Calculated properties

With r2SCAN meta-GGA, we obtain for CoNi5 [P4/mmm, #123] a cell parameter a of 2.449 angstrom, a lattice constant c of 10.53 angstrom, a crystal density of 9.259 g/cm³, a mean nearest-neighbour (NN) spacing of 2.449 angstrom and a minimum distance between any two atoms of 2.449 angstrom.

With r2SCAN meta-GGA, we obtain for Co substituting for Rh in Ir2RhGa4 [I4/mmm] (1 in 4) a cell parameter a of 6.003 angstrom, a lattice constant c of 5.834 angstrom, an average bond length at the dopant site (8 nearest neighbors) of 2.480 angstrom and a ΔV_atom/V_atom of -1.061 %.